{"compound": "InAl4P2As3", "space_group": "Cm", "method": "PBEsol", "cell volume per atom [Å³ per atom]": 22.8}